First-principles data

crystal & system & method & remark & work function [eV] \\
\hline
clean TiN (100) facet & inhibitor layer of iodoethane (bound by EtI → C2H5* + I*), 0.6 molecules per nm² in a 1.78 nm² surface cell & r2SCAN+rVV10 & its electronic state is in doubt & 3.80 \\
distorted cubic TaN(100), bare & inhibitor layer of ethanol (bound by EtOH → C2H5O* + ½ H2), 0.6 molecules per nm² in a 1.54 nm² surface cell & r2SCAN+rVV10 & its electronic state is in doubt & 3.17 \\